TaTi₃C₄ (tantalum titanium carbide) in Pm3̄m, No. 221, point defect V(Ta)⁰, 32-atom host supercell by r²SCAN => density of electronic states g(E) within roughly 0.4 eV on either side of the Fermi level 0.224 states/eV per atom
YAu₂Al₄Si (yttrium gold aluminum silicide) in P4/nmm, No. 129, point defect Si(Au)⁰ (5-fold site), 32-atom host supercell by PBEsol => density of electronic states g(E) within roughly 0.4 eV on either side of the Fermi level 0.314 states/eV per atom
MoSi2-type Cr₂Al, point defect Zr(Cr), substituted fraction x = 1/18 by AM05 => density of electronic states g(E) within roughly 0.4 eV on either side of the Fermi level 0.820 states/eV per atom
HfPd₃Te₇Se in P3m1, No. 156 by r²SCAN+rVV10 => density of electronic states g(E) within roughly 0.4 eV on either side of the Fermi level 0.411 states/eV per atom